Calculated properties

Within r²SCAN+rVV10, a Pca2_1 Hf$_{0.5}$Zr$_{0.5}$O$_{2}$ (001) slab in vacuum (6 cation layers) (polar axis c, Hf and Zr in alternate planes, 1×2 cell, with 2 × (OH⁻ added on the positive face and H⁺ added on the negative face), doped with 1 N for O and 1 F for O per 53 Å² cell, dopants in the outermost cation layer at the polarization's positive face) (remark: not checked against measurements; includes a lasting rearrangement of the host) is found to have a shortest distance from F to N of 3.03 Å and a mean change in the bond vectors far from the dopants of 0.00 Å.